Computed values

r2SCAN gives barium manganese oxide (BaMn<sub>2</sub>O<sub>4</sub>) in I4<sub>1</sub>/a a stabilization energy of the best altermagnetic state over the best non-altermagnetic state of -3.7 meV per magnetic atom.

r2SCAN+U predicts that TiVSiO<sub>5</sub> in C2/c has a stabilization energy of the best altermagnetic state over the best non-altermagnetic state of -10.6 meV per magnetic atom.

r2SCAN+U predicts that strontium vanadium oxide (SrV<sub>2</sub>O<sub>5</sub>) in P2<sub>1</sub>2<sub>1</sub>2<sub>1</sub> has a stabilization energy of the best altermagnetic state over the best non-altermagnetic state of -4.8 meV per magnetic atom.

r2SCAN predicts that calcium manganese ruthenium oxide (Ca<sub>2</sub>MnRuO<sub>6</sub>) in P2<sub>1</sub>/c has a stabilization energy of the best altermagnetic state over the best non-altermagnetic state of -55.6 meV per magnetic atom.